First-principles data

[RPBE on r2SCAN geometries] Pt on Ta's site in amorphous Ta40W35Si25, mean over sites (remark: not checked against measurements; a learned potential made the glass; only 2 sites gave a value): substitution energy relative to bulk Pt and bulk Ta = -0.19 eV
[r2SCAN+rVV10 on rescaled rev-vdW-DF2 geometries] Pd_Ir in IrSi(011) (Si-terminated, site depth 3.5 Å), axis convention b < a < c (remark: the same calculation in rev-vdW-DF2 missed its lab check on pure metals): substitutional energy of Pd at the Ir site (μ_Pd and μ_Ir from the pure solids) = -0.04 eV
[r²SCAN] Sb on W's site in amorphous W2C, mean over sites (remark: not checked against measurements; a learned potential made the glass): substitution energy relative to bulk Sb and bulk W = 2.36 eV
[r2SCAN+rVV10 on rescaled rev-vdW-DF2 geometries] substitutional Sc at the Ni site 4.0 Å below the Ni/Si-terminated NiSi(111) surface, axis convention b < a < c (remark: the same calculation in rev-vdW-DF2 missed its lab check on pure metals; metastable, as a structure with a displaced host atom lies lower): energy to replace one nickel atom with scandium, using solid scandium and ferromagnetic solid nickel as reservoirs = 2.05 eV
[BEEF-vdW on rescaled rev-vdW-DF2 geometries] Cu in place of one Ti atom in the top plane of the Ti(0001) surface (remark: the same calculation in rev-vdW-DF2 missed its lab check on pure metals; magnetic, but relaxed without spin): substitutional energy of Cu at the Ti site (μ_Cu and μ_Ti from the pure solids) = -0.48 eV, energy of the impurity at this site relative to the same kind of site 4.5 Å deep (negative means more stable here) = -0.56 eV
[BEEF-vdW on rescaled rev-vdW-DF2 geometries] S in place of one N atom 0.8 Å below the N-terminated ε-TaN(10-11) surface, S relaxes off the site (remark: the same calculation in rev-vdW-DF2 missed its lab check on pure metals): substitution energy (S taken from gaseous H2S minus H2, N returned to gaseous NH3 minus 3/2 H2) = -0.69 eV, energy of the impurity at this site relative to the same kind of site 4.8 Å deep (negative means more stable here) = -3.40 eV
[r²SCAN] Si on W's site in amorphous Ru46W28N26, mean over sites (remark: not checked against measurements; a learned potential made the glass; only 2 sites gave a value): substitution energy relative to bulk Si and bulk W = 0.35 eV
[r2SCAN+rVV10 on rescaled rev-vdW-DF2 geometries] single Sc-for-N substitution in the top atomic plane of a TiN(100) slab, Sc moves off-site on relaxation (remark: the same calculation in rev-vdW-DF2 missed its lab check on pure metals; magnetic, but relaxed without spin; metastable, as the impurity lies lower away from the site): energy to substitute Sc for N, with Sc from Sc(s) and N released as gaseous NH3 minus 3/2 H2 = 4.44 eV, energy of the impurity at this site relative to the same kind of site 4.3 Å deep (negative means more stable here) = -6.16 eV
[RPBE on rescaled rev-vdW-DF2 geometries] substitutional Rh at the Si site 2.6 Å below the Si/Ti-terminated Ti5Si3(0001) surface (remark: the same calculation in rev-vdW-DF2 missed its lab check on pure metals): substitutional energy of Rh at the Si site (μ_Rh and μ_Si from the pure solids) = 0.72 eV, energy of the impurity at this site relative to the same kind of site 5.1 Å deep (negative means more stable here) = -0.35 eV
[RPBE on rescaled rev-vdW-DF2 geometries] Hf_Mo in Mo(111) (site depth 5.2 Å) (remark: the same calculation in rev-vdW-DF2 missed its lab check on pure metals): substitutional energy of Hf at the Mo site (μ_Hf and μ_Mo from the pure solids) = -0.07 eV
[r2SCAN+rVV10 on rescaled rev-vdW-DF2 geometries] Ir-substituted W(100) (one host atom replaced in the top layer) (remark: the same calculation in rev-vdW-DF2 missed its lab check on pure metals): substitutional energy of Ir at the W site (μ_Ir and μ_W from the pure solids) = -0.99 eV, energy of the impurity at this site relative to the same kind of site 4.6 Å deep (negative means more stable here) = -1.53 eV
[rev-vdW-DF2] substitutional Pd at the Al site 4.1 Å below the Al/Co-terminated CoAl(110) surface (remark: this method missed its lab check on pure metals): substitutional energy of Pd at the Al site (μ_Pd and μ_Al from the pure solids) = 2.09 eV